Calculated properties

gaseous B(tBu)Cl2, name: (tert-butyl)dichloroborane; r2SCAN-D4//ωB97X-D3(BJ) (remark: this method's mean absolute error is over its lab check's limit); vertical ionization potential 10.01 eV
dried a-SiO2 substrate with strained Si exposed at the surface and free OH at 1.4 groups/nm², Si2H6 adsorbed, 1.45 nm² cell; r2SCAN+rVV10 (remark: a lower, reacted state exists; one patch of a glass that a learned potential made; the slab has a lower form); closest Si···O contact, Si of the molecule to O of the surface 3.25 Å
amorphous In-Ga-Zn-O (In:Ga:Zn = 2:1:1), O atom (bonded to 1 Ga and 2 Zn; 3.63 Å from the defect) at interstitial H (charge -1; as H on metal; nearest metals Ga at 1.7 Å, Ga at 1.7 Å, Ga at 2.8 Å, Ga at 3.1 Å and Zn at 3.3 Å); LAK on r2SCAN geometries (remark: such values missed their lab check; a learned potential made the glass; usually not the lowest form at this charge); ¹⁷O quadrupole coupling C_Q (eQV_zz/h) 5.13 MHz
aqueous-phase [Te(OH)6], octahedral, singlet; B3LYP-D4/C-PCM with no outer waters; highest harmonic vibrational frequency 3737 cm⁻¹
Ni_4 on clean MgO(100), lowest form found, unreacted with the surface; HSE06+D3(BJ)//r2SCAN+rVV10 (remark: the same calculation in r2SCAN+rVV10 missed its lab check); per-atom atomisation energy of the adsorbed cluster into gas-phase atoms, leaving the clean slab 2.19 eV; fragmentation energy into adsorbed clusters of 2 and 2 atoms 0.60 eV
CH3N(CH2)NH2* → CH3N(CH)NH2* + H* on W(110); harmonic transition-state theory on rev-vdW-DF2 (remark: this method missed its lab check on barriers); log₁₀ of the forward rate constant k_f (s⁻¹) at 200 °C 9.8; log₁₀ of the forward rate constant k_f (s⁻¹) at 300 °C 10.4; log₁₀ of the forward rate constant k_f (s⁻¹) at 400 °C 10.9; base-10 logarithm of the per-site reverse rate constant in s⁻¹ at 300 °C and unit coverages 3.1
monoclinic HfO2 (#14), Mg_Hf-N_O complex, charge +2, spin 1/2, on the O site with 3 Hf at a mean 2.08 Å, about C1 symmetry, nucleus: Hf with 7 O at 2.04 to 2.25 Å, 3.06 Å from the atom with the most spin; HSE06; net spin within the atom's Voronoi cell 0.011 electrons; site-projected net spin of s character (PAW sphere) 0.001 electrons; p-orbital spin population in the atom's PAW sphere 0.002 electrons; d-orbital spin population in the atom's PAW sphere 0.009 electrons
a-InGaZnO4 model prepared by cooling at 3 K/ps, In atom (bonded to 6 O; to 5 O without the defect; 3.59 Å from the defect) at interstitial H (charge -1; as a hydroxyl; nearest metals Ga at 2.4 Å, Zn at 2.5 Å, Ga at 2.5 Å, Zn at 2.7 Å and Zn at 2.8 Å); r²SCAN (remark: such values missed their lab check, which had only other elements; a learned potential made the glass; it may ionize in a larger cell; metals trap two of the electrons, and in HSE06 such forms are almost never as stable as charge +1; includes a lasting rearrangement of the glass); ¹¹⁵In NQCC (C_Q) -353 MHz; quadrupolar asymmetry parameter η_Q 0.56
F at the Σ5 symmetric tilt GB in bcc Mo with boundary plane (310) and tilt axis [001], interstitial, 1.27 solute atoms per nm²; LAK + Landauer transport (remark: the same calculation in r2SCAN missed its lab check on pure metals' clean boundaries; may not be converged); additional specific resistance due to the solute 0.137 fΩ m²; resistance-area product 0.840 fΩ m²; R̄ 49.8 %; area-normalized Landauer conductance 0.5934 ×10¹⁵ S/m²
GaEt3 adsorbed on bare Rh(111), coverage 1.01 per nm², intact; r2SCAN+rVV10 (remark: at best metastable, as a reacted form is lower in r2SCAN+rVV10); minimum H-Rh distance between adsorbate H and surface Rh 2.04 Å; largest change in C-H bond length on adsorption 0.032 Å; largest adsorption-induced change in C-C bond length -0.010 Å
amorphous In-Ga mixed oxide with a molar In-to-Ga ratio of 2:1, O atom (bonded to 2 In and 1 Ga; 2.83 Å from the defect) (the higher in shift of 2 such) at an O vacancy (charge 0; the missing O was bonded to 3 In and 1 Ga; nearest metals In at 1.7 Å, In at 2.0 Å, Ga at 2.2 Å, In at 2.7 Å and Ga at 3.3 Å); r²SCAN (remark: not checked against measurements; a learned potential made the glass; includes a lasting rearrangement of the glass; with the core hole its sign may differ); initial-state ΔBE(O 1s) vs. the O mean in the defect-free film 0.27 eV; initial-state O 1s core-level binding energy shift relative to the same atom in the defect-free structure 0.21 eV
C14 Mg2Ca, r2SCAN structure; r2SCAN + Boltzmann transport with a constant mean free path (remark: this method missed its lab check; the bands' parts of the mean Hall coefficient nearly cancel, so unequal scattering could change even its sign); ordinary Hall effect (OHE) coefficient in a weak a-axis magnetic field at 295 K (negative for electrons) 3.46 ×10⁻¹⁰ m³/C; ordinary weak-field Hall coefficient at 295 K with the field along the c axis (negative for electron-like carriers) 2.42 ×10⁻¹⁰ m³/C; low-field ordinary Hall constant at 295 K, averaged over field directions (positive if hole-like) 3.11 ×10⁻¹⁰ m³/C
a single W adatom on Ag(111), unreacted with the surface; PBEsol (remark: the same calculation in r2SCAN+rVV10 missed its lab check); energy released on adsorbing a free atom from vacuum (positive if exothermic) 2.74 eV
Pca2₁ Hf0.5Zr0.5O2, clamped to the polar phase's (001) plane at +3% biaxial strain, in its own lowest orientation, one quasi-random Hf16Zr16O64 cell; LDA (remark: not checked against measurements); energy difference from the polar Pca2_1 film, E − E_film(Pca2_1) -19.0 meV per formula unit
Ce-doped polar orthorhombic Hf0.5Zr0.5O2 (Pca2₁) with Ce on 12.5% of cation sites, (111) film at -2% biaxial strain, one quasi-random Hf14Zr14Ce4O64 cell; PBEsol (remark: not checked against measurements); lattice parameter a 5.224 Å; lattice constant b 5.060 Å; cell parameter c 5.099 Å
wz-CoO(0001) with 5.7 bridging OH nm⁻², as a model of the native oxide on cobalt, reaction C6H6N* + H* → aniline at a full inhibitor layer of aniline (bound by aniline + OH* → C6H6N* + H2O; 3.6 per nm²), 1.40 nm² cell; rev-vdW-DF2//r2SCAN+rVV10 (remark: r2SCAN+rVV10 missed its lab check on layers' densities and losses; a lower path may exist; this method nearly closes the oxide's gap); activation energy (E_act) 0.74 eV